Computed values

When substitutional fluorine on the oxygen site neighboring substitutional tin on the hafnium site in m-hafnium oxide (charge state 0, total spin 1/2, O site with CN = 3 (avg. O–Hf 2.08 Å), point group ≈ C1) is calculated with r²SCAN on HSE06 geometries (remark: this charge is never the stable one), the net spin magnetization summed over all F sites is 0.06 electrons, the net spin magnetization summed over all Hf sites is 0.07 electrons, the net spin magnetization summed over all O sites is 0.47 electrons and the net spin magnetization summed over all Sn sites is 0.41 electrons.
When surface Rh(C₂H₄)₂ splitting into Rh(C₂H₄) and C₂H₄, all adsorbed, on Al/Rh-terminated RhAl(110) precovered with 4.0 Al(CH₃) per nm² (1.01 nm² surface supercell) is calculated with RPBE//rev-vdW-DF2, the TS energy shift, covered minus clean surface, gas-referenced is -0.11 eV.
We ran ωB97X-D3(BJ) on the gas-phase addition OsO4 + H2S → OsO3(OH)(SH) and found that its net charge on the Os atom in reactant 1 by Hirshfeld partitioning is 0.97 e, its H–S bond length (reacting bond, second reactant) is 1.34 Å and its MBO of the reacting H–S bond in reactant 2 is 0.99.
We ran r2SCAN meta-GGA on substitutional tantalum on the silicon site in beta-silicon nitride (charge -1, atom: N with 2 Si at 1.66 to 1.69 Å and 1 Ta at 1.95 Å, 1.9 Å from the defect) (remark: the ground state's spin is unsure) and found that its net Bader charge on N in the ground state is -2.13 e and its change in N Bader charge relative to the perfect crystal is 0.18 e.
We ran HSE06 hybrid DFT on technetium on a lattice site in diamond (carbon) (charge 0, spin 1/2, about D2d symmetry, nucleus: Tc with 12 C at 1.83 to 2.59 Å, part of the defect and with the most spin) (remark: not checked against measurements) and found that its e²qQ/h of ⁹⁹Tc is -44.7 MHz and its asymmetry parameter of the electric-field-gradient (EFG) tensor is 0.00.
When bilayer H-WTe₂ with 3R-type AbA BcB stacking (anion positions in capital letters, lowest atomic plane first) is calculated with optB86b-vdW (remark: not checked against measurements), the electrostatic potential difference (vacuum above minus vacuum below) is -54.4 mV, the interlayer shear phonon frequency with the layers treated as rigid is 14.0 cm⁻¹, the interlayer breathing mode of rigid layers is 21.8 cm⁻¹, the K-point splitting of the top two valence bands is 68 meV and the difference in mean electrostatic potential at the atomic sites (upper layer minus lower) is -51.8 mV.
When a surface Al atom (bonded to 4 O; 3.0 Å below the adsorbate-free surface's top heavy atom) beside reacted Zr(NEtMe)4 (turned into C12H33N4Zr (with H from the slab, on O)) on amorphous Al2O3 with 7.2 OH per nm² (coverage 0.45 per nm²) is calculated with PBEsol ΔSCF on r²SCAN+rVV10 geometries (remark: its lab check passed, but had no case like this; one small patch, and a learned potential made the glass; the surface is metastable, as it has a lower form; other products may be lower), the Al 2p3/2 binding energy shift relative to the substrate peak is 0.13 eV.
We ran LAK with a full core hole on r²SCAN geometries on an O atom (neighbours Ga at 1.96 Å (which has 5 O), Zn at 2.09 Å (6 O), In at 2.19 Å (6 O), In at 2.23 Å (6 O)) in InGaZnO₄ (amorphous, quench rate = 270 K/ps) (undefected host, quenched structure no. 7, broadening width 1 eV, energies corrected to reproduce the experimental peak in ZnO) (remark: not checked against measurements; a learned potential made the glass) and found that its absolute height of the 1st of 4 peaks in the oxygen K-edge absorption spectrum is 0.94 Mb, its σ_peak (O K-edge, 2nd of 4 peaks) is 0.96 Mb, its σ_abs at the 3rd of 4 O K-edge peaks is 0.67 Mb and its O K-edge XAS peak cross-section (peak 4 of 4) is 0.31 Mb.
When one H2O molecule in vitreous GeSe (at one cell's bottleneck, in a ring of 8 Ge and 6 Se atoms, centred 2.29 Å from the nearest atom of the undisturbed glass, closest contact O to Ge 2.09 Å) is calculated with r²SCAN on r²SCAN+rVV10 geometries (remark: not checked against measurements; a learned potential made the glass; a lower path may be missing), the Ea for permeation (highest transition state on the easiest route through the glass vs. the free gas) is 0.72 eV and the diffusion barrier (highest point on the lowest-barrier path through the glass, relative to the lowest-energy site) is 1.06 eV.
When a C atom (in C5H7O2; bonded to O and 2 C; one of 2 alike) of reacted acetylacetone (enol) (split into C5H7O2 (on La) and H (on O)) on hydroxylated hexagonal La2O3(0001), with 10.0 OH per nm² (coverage 0.83 per nm²) is calculated with r²SCAN+rVV10 (remark: one of several forms of this termination; the surface is metastable, as it has a lower form; other products may be lower), the C–O bond length is 1.26 Å, the minimum C–C bond length is 1.42 Å, the max. C-C bond distance is 1.51 Å and the Δz above the uppermost heavy atom of the adsorbate-free surface is 1.8 Å.
When MoBr₄ on Si-terminated tetragonal MoSi₂(112) with 19.4 preadsorbed Mo atoms per nm² (1.24 nm² surface supercell) is calculated with rev-vdW-DF2 (remark: a bond is so stretched that an adsorbate may be little more than its pieces; an adsorbed state may be short-lived; it may split as it lands), the total net Bader charge summed over the adsorbate atoms is -1.61 e, the ΔΦ_ads is 0.28 eV and the maximum harmonic vibrational wavenumber of the adsorbate is 201 cm⁻¹.
When an O atom (in BrHOSb; bonded to H and Sb; accepting an H bond from O, donating an H bond to O) of the adsorbed product of the step O-SbBr2* + H2O → O-SbBr(OH)* + HBr (earlier: SbBr3 binds at O-H and loses Br as HBr) on (101) face of alpha-cristobalite SiO₂ carrying 4.9 hydroxyls per square nanometre as single silanols (θ = 0.61 nm⁻²) is calculated with r²SCAN+rVV10 (remark: the product may have lower forms), the O–H bond length is 0.98 Å, the O–Sb bond length is 1.94 Å, the acceptor···H separation in the H bond accepted from O–H is 1.83 Å, the H···acceptor distance of the hydrogen bond donated to O is 1.87 Å and the Δz above the uppermost heavy atom of the adsorbate-free surface is 1.5 Å.